First-principles data

CrB-type SrGe (Cmcm) was studied in r²SCAN, where its Sr RMS displacement per axis at 298 K equals 0.098 Å and its Ge RMS displacement per axis at 298 K equals 0.098 Å.